DFT results

Cs2SnBrI3 [Immm], neutral I-on-Br antisite, 35-atom cell by r2SCAN -> mean outward NN displacement Δr around the defect 0.142 Å, maximum change in position of a host atom 0.142 Å
WMo<sub>3</sub>Se<sub>7</sub>Te [Pm], neutral molybdenum vacancy (next to 6 Se), 24-atom supercell by r2SCAN+D3(BJ) -> mean outward NN displacement Δr around the defect 0.015 Å, maximum change in position of a host atom 0.442 Å
Ba<sub>2</sub>RuAlO<sub>6</sub> [R-3m], neutral aluminum vacancy (site 2 of 2), 40-atom supercell by r2SCAN (remark: not the ground state) -> mean outward NN displacement Δr around the defect 0.116 Å, maximum change in position of a host atom 0.244 Å
Mg<sub>5</sub>ZnIn<sub>2</sub> [C2/m], neutral indium vacancy, 32-atom supercell by r2SCAN -> mean outward NN displacement Δr around the defect -0.046 Å, maximum change in position of a host atom 0.101 Å
LaRhPtAl<sub>2</sub> [P4/nmm], neutral lanthanum vacancy, 30-atom supercell by r2SCAN -> mean outward NN displacement Δr around the defect -0.029 Å, maximum change in position of a host atom 0.092 Å
ScHfPd<sub>6</sub> [P6<sub>3</sub>/mmc], neutral palladium vacancy (site 1 of 2), 32-atom supercell by r2SCAN -> mean outward NN displacement Δr around the defect -0.020 Å, maximum change in position of a host atom 0.063 Å
H<sub>2</sub>HgNCl [Pmma], neutral nitrogen vacancy, 40-atom supercell by rVV10 -> mean outward NN displacement Δr around the defect -0.116 Å, maximum change in position of a host atom 0.597 Å
Sr2Lu2CP2 [P-6m2], neutral C-on-P antisite, under -0.75% of biaxial strain in the (0001) plane (on the ordered crystal's own axes), 28-atom cell by PBEsol -> mean outward NN displacement Δr around the defect -0.040 Å, maximum change in position of a host atom 0.172 Å